The Si_Hf defect in ferroelectric orthorhombic HfO2 (charge 0, C1 symmetry) was studied in r²SCAN, where its mean distance from Si to 2 O neighbours (for the defect's Si, 96-site cell, one k-point) equals 1.752 Å and its net spin moment equals 0 μB. Within r²SCAN, the (V_O–Si_Zr) defect complex in m-ZrO2 (charge -1, at a 3-fold site of O, C1 symmetry) is found to have a mean distance from Si to 2 O neighbours (for the defect's Si) of 1.705 Å and a net spin moment of 1 μB. The (Si_Y–Hf_Y) defect complex in cubic Y2O3 (charge -1, C1 symmetry) was studied in PBEsol at r2SCAN's lattice, where its mean distance from Si to 2 O neighbours (for the defect's Si) equals 1.733 Å.